First-principles data

crystal & space group & system & functional & remark & result & experiment \\
\hline
AlGa$_{2}$BP$_{4}$ & P3m1 & neutral phosphorus-on-aluminum antisite, supercell of 32 atoms & r²SCAN & - & mean radial displacement of the defect's first coordination shell (positive outward) -0.001 Å; largest displacement magnitude among host-lattice atoms 0.186 Å & - \\
WTa$_{2}$Ge$_{3}$Si$_{3}$ & C2 & (001)-oriented surface, 13.2 Å thick film & r²SCAN & - & E$_{vac}$ − E$_{F}$ 4.19 eV & - \\
In$_{3}$AgPt$_{2}$Y$_{3}$ & P$\bar{6}$2m & (10$\bar{1}$0)-oriented surface, 6.7 Å thick film & r2SCAN+rVV10+SOC & - & average DOS within approximately ±0.2 eV of the Fermi level 0.781 states/eV per atom & - \\
Ni$_{3}$Ca$_{2}$P$_{4}$ & P$\bar{4}$m2 & neutral missing nickel atom (site 3 of 3), supercell of 36 atoms & BLYP & - & average DOS within approximately ±0.4 eV of the Fermi level 0.495 states/eV per atom & - \\
Sn$_{2}$Pb$_{3}$S$_{4}$Se & I4mm & - & r²SCAN & - & volume 26.7 Å³/atom & - \\
WRh$_{2}$O$_{6}$ & P4$_{2}$/mnm & (001)-oriented surface, 13.5 Å thick film & BLYP & - & average DOS within approximately ±0.2 eV of the Fermi level 0.436 states/eV per atom & - \\
YAlO3 & Pnma & Hg substituting for Al, 1 in 8 & MACE-MPA-0 (machine-learned potential) & - & substitution energy 9.55 eV & - \\
AlIn$_{6}$Sb$_{7}$ & Imm2 & neutral interstitial aluminum, relative to the pure elements, supercell of 28 atoms & SCAN & doubtful: it includes the strain energy of another functional's geometry & defect formation enthalpy ΔH$_{f}$ 1.97 eV & - \\
Y4CuZn2Ga & R-3m & (11-20) surface, 9.9 Å film & MACE-MPA-0 (machine-learned potential) & - & surface energy per unit area 1.01 J/m² & - \\
ZrNbSe4 & - & Bi substituting for Zr in a sheet, 1 in 6 & GGA-PBEsol & - & E$_{vac}$ − E$_{F}$ 5.28 eV & - \\
ordered In$_{0.25}$Al$_{0.75}$Sb & R3m & (11$\bar{2}$0)-oriented surface, 8.8 Å thick film & LDA & - & VBM depth below vacuum 4.89 eV & - \\
In6AlP5Sb2 & R3m & neutral P vacancy (site 5 of 5), 42-atom cell & r²SCAN & - & mean radial displacement of the defect's first coordination shell (positive outward) -0.345 Å; largest displacement magnitude among host-lattice atoms 0.480 Å & - \\
AuYOSe & Cmme & - & optB88-vdW & - & calculated maximum gap around the Fermi energy 0.793 eV; calculated energy separation between the highest filled and lowest empty states 0.793 eV & - \\
MoPt3Pd3 & - & (0001) film, about 9 Å thick (on the ordered crystal's own axes), with Au for the outermost Pd & r²SCAN & - & average DOS within approximately ±0.2 eV of the Fermi level 0.794 states/eV per atom & - \\
W$_{3}$Ta$_{2}$C$_{5}$ & Cm & - & MN15-L & - & average DOS within approximately ±0.4 eV of the Fermi level 0.473 states/eV per atom & - \\
NaIO$_{3}$ & Pnma & neutral missing oxygen atom (site 2 of 2), relative to the pure elements, supercell of 40 atoms & MACE-MPA-0 (machine-learned potential) & - & defect formation enthalpy ΔH$_{f}$ 1.75 eV & - \\
NaCl-type HfC & - & hafnium-site ruthenium, site fraction 1/16 & SOGGA & - & substitution energy 4.29 eV & - \\
CoNi2 & - & (0001) film, about 12 Å thick ({111} on the underlying cubic axes), with Pt for the outermost Ni & PBEsol+SOC & - & average DOS within approximately ±0.2 eV of the Fermi level 1.135 states/eV per atom; maximum local spin moment 1.767 μB; largest magnitude of the atomic orbital moment μ$_{L}$ 0.081 μB & - \\
CuBC$_{4}$N$_{4}$ & P$\bar{4}$3m & copper-site scandium, site fraction 1/4 & r²SCAN & - & net spin magnetisation per cell 2 μB; maximum local spin moment 0.551 μB & - \\
Sn$_{2}$CuCo & P$\bar{6}$m2 & - & LDA & - & average DOS within approximately ±0.4 eV of the Fermi level 0.751 states/eV per atom & - \\
Tl2CO3 & C2/m & neutral Tl vacancy (4-fold site), 36-atom cell & r²SCAN & - & net spin magnetisation per cell 1 μB; maximum local spin moment 0.221 μB & - \\
CoAgF$_{4}$ & Cmmm & - & PBEsol+U & not the ground state & calculated energy band gap 0.81 eV & - \\
MgIn2Bi & P4/mmm & neutral Bi-on-In antisite, 32-atom cell, from the pure elements & r2SCAN+D4+SOC & doubtful: it includes the strain energy of another functional's geometry & defect formation enthalpy ΔH$_{f}$ 0.14 eV & - \\
LiBr & P42/mnm & Se substituting for Br, 1 in 16 & HSE & - & calculated maximum gap around the Fermi energy 3.320 eV; calculated energy separation between the highest filled and lowest empty states 1.978 eV; net spin magnetisation per cell 1 μB; maximum local spin moment 0.522 μB & undoped LiBr (NaCl structure, Fm-3m): band gap 7.95 eV \\
NdFe4P12 & Im-3 & - & GGA-PBEsol & - & lattice constant a 7.701 Å & a = 7.808 Å (filled skutterudite) \\
Ti$_{2}$ZrSe$_{6}$ & C2/m & 2D form, 1-layer slab & rev-vdW-DF2 & - & average DOS within approximately ±0.2 eV of the Fermi level 0.263 states/eV per atom & - \\
CrKSeTe & R3m & (11$\bar{2}$0)-oriented surface, 3.9 Å thick film & r²SCAN & - & maximum local spin moment 3.189 μB & - \\
CaBiO3 & R-3 & - & GGA-PBEsol & - & calculated energy band gap 0.77 eV & - \\
ordered TiTa$_{0.75}$Nb$_{0.25}$C$_{2}$ & P$\bar{1}$ & carbon-site sulfur (site 4 of 4), site fraction 1/16 & r²SCAN & - & average DOS within approximately ±0.4 eV of the Fermi level 0.314 states/eV per atom & - \\
AlGaNP & P$\bar{4}$m2 & nitrogen-site oxygen, site fraction 1/8 & r2SCAN+rVV10 & - & average DOS within approximately ±0.4 eV of the Fermi level 0.061 states/eV per atom & - \\
Au$_{2}$InSb & R$\bar{3}$m & (11$\bar{2}$0)-oriented surface, 6.3 Å thick film & GGA-PBEsol & doubtful: the cell's symmetry or starting geometry may have kept it from a lower structure & E$_{vac}$ − E$_{F}$ 4.76 eV & - \\
Mo$_{2}$TaS$_{3}$Se$_{3}$ & Cm & - & r2SCAN+D3(BJ) & - & lattice constant a 12.63 Å; unit-cell edge length b 3.300 Å; length of lattice vector c 9.797 Å & - \\